Calculated properties

formula  space group  system  method  remark  result
ordered In₀.₅Al₀.₅P  P-4m2, #115  Mo at an interstitial site, with the pure elements as reservoirs  rev-vdW-DF2 with HSE06 band edges  a lower state may be missing; not checked against measurements  formation energy for EF in the middle of the band gap 3.47 eV; ground-state defect charge for EF − EV = Eg/2 0.00 e
gallium nitride (GaN)  -  complex formed by a P-on-N substitution and a N interstitial, charge 0, spin 1/2, about Cs symmetry, nucleus: N with 4 Ga at 1.91 to 1.96 Å, 3.03 Å from the atom with the most spin, mean of 2 alike  r2SCAN on HSE06 geometries  -  CQ(¹⁴N) -1.10 MHz; integrated spin magnetization in the atom's Voronoi volume 0.028 electrons
AlIr  Pm-3m, #221  V_Ir–He complex, He next to 8 Al and 6 Ir, including the vacancy's formation, He taken from He gas, removed Ir referred to the pure element  r2SCAN+rVV10 on rescaled r2SCAN geometries  not checked against measurements; the real crystal is probably full of vacancies, unlike this ideal one  energy of solution ΔE_sol (ZPE not included) 2.30 eV; energy of dissolution (r2SCAN ZPVE included) 2.40 eV
bare AlN(10-10)  -  N atom (in C2H6N; bonded to 2 C, and to Al of the surface) of reacted Sn(NMe2)4 (split into C4H12N2Sn (on Al and N), C2H6N (on Al and N) and C2H6N (on Al)), coverage 0.59 per nm²  HSE06 ΔSCF on r2SCAN+rVV10 geometries  not checked against measurements; other products may be lower  shift in N 1s binding energy from that of N bonded to 2 C and Sn in tetrakis(dimethylamido)tin(IV) vapour -0.79 eV
initially bare tetragonal SrTiO3(001), SrO-ended, after replacing 5.0 O per nm² by 2 F each  -  removal of one surface atom as SrF2(g), 1.21 nm² cell  r2SCAN+rVV10  not checked against measurements; a rebuilt layer, which a real surface needn't reach; an upper bound  ΔE_removal at the most favorable site found, with any ligands drawn from the surface 5.25 eV
two MoSSe layers in AbA AbA stacking, the top one Se-Mo-S and the bottom one S-Mo-Se from below  -  under a vertical pressure of 1 GPa, sites lettered from the bottom, anions in capitals  r2SCAN+rVV10  not checked against measurements  enthalpy relative to AbA BcB stacking 95.64 meV per unit cell; spacing of the atomic planes bounding the van der Waals gap 3.726 Å
rutile tin dioxide  -  complex formed by an Al-on-Sn substitution and an Al-on-Sn substitution, charge -1, spin 1/2, about Cs symmetry, nucleus: Sn with 6 O at 2.04 to 2.21 Å, 2.21 Å from the atom with the most spin  r2SCAN on HSE06 geometries  the isotropic part lacks core polarization  a_iso(¹¹⁹Sn) 151 MHz; anisotropic ¹¹⁹Sn hyperfine coupling constant b (A∥ = a + 2b) 7.51 MHz
H₂* dissociation to 2 H* on CH₂CHCH₂/Ru(0001) at a coverage of 2.9 CH₂CHCH₂/nm²  -  1.02 nm² cell  harmonic transition-state theory on rev-vdW-DF2  this method missed its lab check on clean surfaces' barriers  log₁₀(k_−1/s⁻¹), reverse step, per site with θ = 1 for each reacting adsorbate, T = 300 °C 6.7; log10 of the unblocked reaction probability per gas-surface encounter at 300 °C (no blocking by the layer) 0.0
β-Ga₂O₃:Re (C2/m) with [Re] = 3.2×10²¹ cm⁻³ (8.33% of the Ga sites)  -  periodic array of neutral dopants, site beside 6 O, at the undoped r2SCAN lattice, no spin-orbit coupling  HSE06 on r2SCAN geometries  not checked against measurements; other states lie between the host-like edges  theoretical doped-supercell band gap (filled to empty bands, sampled k-points) 0.274 eV
the transition state of the gas-phase ligand exchange HfI4 + In(CH3)3 → Hf(CH3)I3 + In(CH3)2I  -  singlet path, step 1 of 2  ωB97X-D3(BJ)  -  In-I bond distance (bond that forms during the reaction) 3.09 Å; MBO(In–I) for the bond formed during the reaction 0.23
(2×2) phase of fcc-site O on Ir(111) at 1/4 ML coverage  -  surface Ir atom (bonded to H and 9 Ir; 1.2 Å below the adsorbate-free surface's top heavy atom) beside reacted AlH3(NMe3) (split into C3H11AlN (on Ir and O) and H (on Ir)), coverage 0.98 per nm²  r2SCAN+rVV10  other products may be lower  Ir-H bond distance 1.59 Å; smallest bond length d(Ir–Ir) 2.69 Å; Ir-Ir bond length (max) 2.75 Å
diamond(111) surface with a full monolayer of H, one per top C atom  -  etch step (*C)2CH2 → the surface without it + CH2(g) (CH2 leaving; once the site has reacted with 1 H2), 0.88 nm² cell  transition-state theory on HSE06-D3(BJ)//r2SCAN+rVV10  r2SCAN+rVV10 missed its lab check on barriers; a spin crossing wasn't calculated; the path was followed in a higher electronic state  common logarithm of the barrier-crossing rate coefficient in s⁻¹ at 25 °C -57.0; common logarithm of the barrier-crossing rate coefficient in s⁻¹ at 250 °C -26.0; common logarithm of the barrier-crossing rate coefficient in s⁻¹ at 600 °C -9.3